Calculated properties

formula & symmetry & case & theory & remark & result \\
\hline
decomposition of Al(C$_{2}$H$_{5}$)(CH$_{3}$O)* to Al(CH$_{3}$O)* + C$_{2}$H$_{5}$* on D0₂₃-structured (I4/mmm) ZrAl$_{3}$(110) with Al termination & - & - & harmonic transition-state theory on RPBE//rev-vdW-DF2 & - & lg(k$_{fwd}$/s⁻¹) at 200 °C 2.7; lg(k$_{fwd}$/s⁻¹) at 300 °C 4.3; lg(k$_{fwd}$/s⁻¹) at 400 °C 5.4; lg(k$_{rev}$/s⁻¹) at 300 °C, site-normalised, unit coverages 10.8 \\
(101) face of α-cristobalite (SiO$_{2}$) bearing 4.9 single silanols (≡Si–OH) per square nanometre & - & reaction O-WCl5* + H2O → O-WCl4(OH)* + HCl (co-reactant's ligand exchange; following O-H* + WCl6 → O-WCl5* + HCl; the grafted W is bonded to one O of the surface), 1.63 nm² cell & r²SCAN+rVV10 & - & calculated band gap of the thin slab before the reaction step (surface states included) 2.19 eV; calculated final-state band gap E$_{g}$ of the thin slab (with surface states, without any gas-phase product) 2.61 eV \\
otherwise hydrogen-terminated Si(110) surface & - & band of the Si-H stretch of SiH bonded to three Si (2 modes per cell) at the reacting site after the step Ga(CH3)3(g) → Ga(CH3)2* + CH3* (at two bonded surface atoms (bare Si and bare Si)), 1.3 nm² cell & PBEsol & the product may have lower forms & intensity-weighted centroid of the harmonic frequencies 2045 cm-1 \\
In-Ga-Zn oxide (amorphous, 4:1:1 metal atomic ratio) & - & Zn atom (neighbours O at 1.87, 1.91 and 1.93 Å; nearest metal In at 3.05 Å; 1.96 Å from the defect) at an O vacancy with one H 4.2 Å away (charge 0; as H on metal; the missing O was bonded to 1 In and 2 Ga; the metals nearest to the vacant site are In at 1.9 Å, Zn at 2.0 Å, In at 2.4 Å, In at 2.5 Å and Ga at 3.4 Å) & HSE06 on r²SCAN geometries & a learned potential made the glass; the structure isn't a minimum in HSE06; this form is never the stable one in HSE06 & N$_{s}$↑ − N$_{s}$↓ in the atom's PAW sphere 0.003 electrons; spin-up minus spin-down p occupancy of the atom's PAW sphere 0.016 electrons; d component of the site-projected spin magnetisation (PAW sphere) 0.016 electrons \\
β-Ga2O3 & C2/m & Rh on Ga's site, charge +1, spin 1/2, on the Ga site with 6 O at a mean 2.00 Å, about Cs symmetry, nucleus: Ga with 4 O at 1.82 to 1.90 Å, 3.34 Å from the atom with the most spin & HSE06 & the isotropic part lacks core polarization & gallium-69 hyperfine parameter along the principal axis of weakest coupling 13.2 MHz; gallium-69 hyperfine parameter along the principal axis of second-strongest coupling 13.5 MHz; ⁶⁹Ga principal hyperfine coupling constant (largest in magnitude) 21.6 MHz \\
the aqueous cleavage of the Ge-O bond of Ge(OH)3-OSiH3 (a cluster model of SiGe's oxide) by water & - & 6 further explicit waters, in pure water, associative path & ωB97M-V/C-PCM//B3LYP-D4 & this method missed its lab check & Gibbs energy change ΔG for forming the prereaction complex from the separated reactants at 25 °C 14.5 kJ/mol; Gibbs free energy of the first intermediate (adduct) relative to the separated reactants at 25 °C 29.5 kJ/mol; Gibbs free energy change from the separated reactants to the second intermediate, an adduct, at 25 °C 39.8 kJ/mol; relative Gibbs energy of the third transition state (hydrogen transfer, 25 °C, separated reactants = 0) 43.4 kJ/mol; G$_{rel}$ of the 3rd intermediate (adduct, T = 25 °C, zero at isolated reactants) 37.7 kJ/mol; free energy of the Ge–O bond-breaking transition state TS4 relative to the isolated reactants at 25 °C 37.2 kJ/mol \\
clean Ir(111) & - & C atom (bonded to H, 2 C and Co, and to Ir of the surface) of intact adsorbed CoCp2, coverage 0.98 per nm² & RPBE ΔSCF on r²SCAN+rVV10 geometries & not checked against measurements; partly dissociated, with a bond stretched by over 18%; may be in another magnetic state & XPS chemical shift of C 1s vs. C bonded to 4 H in CH$_{4}$(g) (adsorbate-free surface work function added) -1.36 eV \\
monoclinic HfO$_{2}$ & P2$_{1}$/c & complex formed by Ti incorporated on the Hf sublattice and Zr incorporated on the Hf sublattice, charge -2, spin 1, about C1 symmetry, nucleus: Ti with 7 O at 2.14 to 2.34 Å, part of the defect and with the most spin & PBEsol on HSE06 geometries & not checked against measurements & e²qQ/h of ⁴⁷Ti -20.2 MHz \\
gas-phase ligand-exchange reaction CuI + TiCl$_{4}$ → CuCl + TiCl$_{3}$I & - & - & PBE0-D3(BJ)//ωB97X-D3(BJ) & not checked against measurements & reaction enthalpy ΔH$_{r}$ (298 K) 53.3 kJ/mol \\
one zinc atom on free-standing monolayer 1H-MoSe$_{2}$ with oxygen in place of one selenium of the upper face & - & where it lands from above & r²SCAN+rVV10 & - & Bader charge of Zn 0.22 e; μ_Zn (Hirshfeld) 0.00 Bohr magnetons; spin moment of the whole cell (N↑ − N↓) 0.0 Bohr magnetons; shortest zinc–oxygen distance 2.24 Å \\
3C-SiC & F-43m & W on Si's site, neutral, 2 unpaired electrons, 1e20 defects/cm³ & PBEsol (partly with r²SCAN force constants) + T-matrix and Boltzmann transport & the same calculation in r2SCAN missed its lab check; leaves out scattering by the defect's spin or reorientation; from a small supercell, whose images affect the defect strongly; the force constants are rough; sensitive to a small gap between the defect's levels & mean phonon relaxation rate due to defect scattering at 2 THz 9.0 ns⁻¹; mean phonon relaxation rate due to defect scattering at 3 THz 1100 ns⁻¹; mean phonon relaxation rate due to defect scattering at 4 THz 66 ns⁻¹; mean phonon relaxation rate due to defect scattering at 6 THz 52 ns⁻¹; mean phonon relaxation rate due to defect scattering at 8 THz 95 ns⁻¹; mean phonon relaxation rate due to defect scattering at 12 THz 96 ns⁻¹ \\
corundum (Al$_{2}$O$_{3}$) & - & complex formed by Hf incorporated on the Al sublattice and an O interstitial, charge +1, atom: O with 1 O at 1.43 Å and 3 Al at 1.87 to 1.99 Å, bonded to the defect's own O & HSE06 ΔSCF on r²SCAN geometries & such values missed their lab check & ΔE$_{B}$(O 1s) relative to the perfect crystal 2.95 eV \\
short-circuited TiN(111)/Hf$_{0.5}$Zr$_{0.5}$O$_{2}$(001)/TiN(111) capacitor with a polar Pca2_1 film and Ti-terminated electrodes & - & 8 cation planes thick, ordered alloy, rock-salt TiN strained to fit the film, abrupt single-domain model, polarization counted from cubic fluorite, with 1/2 O removed and 1/2 N added for each outermost cation at its top interface, polarized away from the top interface & RPBE on r²SCAN+rVV10 geometries & not checked against measurements; the film became distorted at an interface; the reference film became distorted at an interface; includes any change in the interface's reconstruction & energy change from the stoichiometric interface (relative to O2 and N2 at 0 K, uncorrected) 1.91 eV per O replaced \\
gaseous AlH2(OEt) & - & name: ethoxodihydridoaluminium & G0W0@ωB97X-D3(BJ)//ωB97X-D3(BJ) & - & binding energy of occupied level 1 counted down from the HOMO, degenerate levels counted once 10.8 eV \\
Mo & Im$\bar{3}$m & periodically ordered alloy containing 1 Sb_Mo per 16 Mo lattice sites, neutral Mo15Sb cell of symmetry Pm-3m, in tension along [100], other stresses relaxed & r2SCAN & - & dilatation at 13.7% applied strain in tension 4.6 %; dilatation at 15% applied strain in tension 4.7 %; dilatation at 17.5% applied strain in tension 4.6 % \\
oxygen vacancy with incorporated nitrogen near the interface between amorphous HfO$_{2}$ and the amorphous In$_{2}$O$_{3}$ beneath it & - & 2.0 Å into the amorphous HfO2 from interface 1 & r2SCAN & one site in one model; a metastable level in HSE06; the defect moves or rebonds away from this site; includes a wider rearrangement of the stack; the same calculation in HSE06 missed its lab check & +3/+2 trap level above the valence band edge of amorphous In$_{2}$O$_{3}$ 0.90 eV \\